DFT results

CoPt4 [I4/m], (110) surface, 4.3 Å film by HSE → magnetic moment 0.9 μB/atom
Cs2NaTiF6(110) surface [Fm-3m, no. 225], d_slab = 9.3 Å by r²SCAN → largest local spin magnetic moment μ_spin 0.769 μ_B
full-Heusler TiNi2Sn(110) surface, d_slab = 8.5 Å by SevenNet-l3i5 (machine-learned potential) → E_surf 1.0 J/m²
SrAuAs [P-6m2] by SCAN → N(E) within ~0.4 eV of EF 0.203 states/eV per atom
In5N2As2Sb(010) surface [Cm, no. 8], d_slab = 8.0 Å by GGA-PBEsol → E_surf 0.5 J/m²
BaRhZn2 [R3m, no. 160] by SG4 (remark: doubtful: it includes the strain energy of another functional's geometry) → formation energy -0.3 eV per atom
Ti4W [P21/m, no. 11] by PET-MAD-S 1.6 (machine-learned potential) → wavenumber of the lowest-lying optical phonon at the Brillouin zone centre (negative if imaginary) 89.35 cm⁻¹
ZrTiNi4Te6 [Pm] by SevenNet-l3i5 (machine-learned potential) (remark: doubtful: it includes the strain energy of another functional's geometry) → formation energy -0.5 eV per atom
ilmenite-type ZnGeO3 [R-3], Nb substituting for Ge, 25% Nb by r2SCAN+D3(BJ) → total magnetization of the cell 0.952 μ_B, largest local spin magnetic moment μ_spin 0.492 μ_B
Nb4CoRu3Al2 [C2] by HSE → N(E) within ~0.4 eV of EF 0.506 states/eV per atom
Cu3Au-type Pt3Sn, Y_{Sn} center, 1 out of 8 by GGA-PBEsol → N(E) within ~0.4 eV of EF 0.376 states/eV per atom
Co6HfZr2Si6 [Fmmm, no. 69] by GGA-PBEsol → N(E) within ~0.4 eV of EF 0.564 states/eV per atom
AsTe2, film with its surfaces parallel to the (0001) planes, approximately 11 Å thick, with S on the outermost Te sites by PBEsol+D3(BJ) (remark: doubtful) → WF 5.5 eV
ScAuZnAl [F-43m, no. 216] by r²SCAN → length of lattice vector a 6.459 Å, calculated density 8.242 g/cm³, avg. NN distance rNN 2.797 Å, shortest nearest-neighbor distance 2.797 Å
ScHf2NbO8 [I-4, no. 82], neutral V_{O} center (3-fold site), 24-atom simulation cell by r²SCAN → avg. 1NN radial relaxation around the defect (+ outward, − inward) 0.196 Å, max. displacement of host atoms 0.690 Å
Ru5Pt4 [I4/mmm, no. 139] by GGA-PBEsol → formation energy 0.0 eV per atom
InGa2Sb3(110) surface [Cmc21, no. 36], d_slab = 4.3 Å by HSE → calculated VBM–CBM gap 2.0 eV
Sc5Co(100) surface [C2/m, no. 12], d_slab = 5.1 Å by HSEsol → calculated VBM–CBM gap 0.0 eV
H8N2IBr [P4mm, no. 99] by rev-vdW-DF2 → G_VRH 8.59 GPa, Young's modulus (Voigt–Reuss–Hill average) 21.04 GPa, ΔE_mix vs. P4/nmm H4NI and P4/nmm H4NBr 3.962 meV/atom, Poisson's ratio (Voigt–Reuss–Hill average) 0.225
Ca2VO4, film with its surfaces parallel to the (010) planes, ca. 14 Å thick, in the ordered crystal's own setting, outermost Ca sites occupied by Sr by r²SCAN → electron affinity χ 0.9 eV
Sr7Au3 [P63mc, no. 186], neutral V_{Sr} center (site 3 of 3), 40-atom simulation cell by r2SCAN+SOC → N(E) within ~0.4 eV of EF 0.762 states/eV per atom
Ag2HgSiS3Te [Cm, no. 8] by OFR2 → calculated VBM–CBM gap 0.3 eV
HfSiO4 [I41/amd], V substituting for Hf, 25% V by AM05+U → total magnetization of the cell 1 μ_B, largest local spin magnetic moment μ_spin 1.105 μ_B
Nb2TiSe6 [C2/m, no. 12] by rVV10 (remark: without LO-TO splitting) → highest phonon wavenumber at q = 0 (without LO–TO splitting) 285 cm⁻¹
WCr4Al [F-43m], Co substituting for Cr, 1 in 16 by r²SCAN → length of lattice vector a 6.709 Å, average distance from the dopant site to its 6 nearest neighbors 2.391 Å, volumetric strain based on volume per atom -0.490 %
Ti2Ag [I4/mmm, no. 139], Fe_{Ag} center, 1 out of 9 by r²SCAN → length of lattice vector a 2.940 Å, unit-cell parameter c 11.74 Å, average distance from the dopant site to its 12 nearest neighbors 2.878 Å, volumetric strain based on volume per atom -0.997 %
Hf2ZrTiS8 [P1, no. 1] by r2SCAN+D3(BJ) → length of lattice vector a 7.191 Å, lattice parameter b 7.187 Å, unit-cell parameter c 12.17 Å
SrMg2Y [P4/mmm] by GGA-PBEsol → elastic modulus C13 23.70 GPa, elastic modulus C33 41.48 GPa, elastic modulus C44 25.37 GPa, Poisson's ratio (Voigt–Reuss–Hill average) 0.269
Mg3VO4 [Pm-3m, no. 221], neutral Vac_{V} center, 32-atom simulation cell by DD-r2SCANH (remark: doubtful: the run may have ended in a false, metastable or unconverged electronic or spin state) → calculated maximum gap around the Fermi energy 2.220 eV, calculated energy of the lowest unoccupied state relative to the highest occupied state 0.000 eV, largest local spin magnetic moment μ_spin 2.632 μ_B
RbK2BiI6 [R3, no. 146], Sr_{K} center (site 1 of 2), 1 out of 8 by r2SCAN+D4 (remark: doubtful: it includes the strain energy of another functional's geometry) → substitution energy -0.3 eV
diniobium trioxide [C2/c, no. 15], Ta_{Nb} center, 25% Ta doping by r²SCAN → N(E) within ~0.4 eV of EF 0.236 states/eV per atom
Sc2GaAl3N6 [P3m1, no. 156], S_{N} center (site 5 of 6), 1 out of 24 by HSE (remark: doubtful: it includes the strain energy of another functional's geometry) → substitution energy 3.0 eV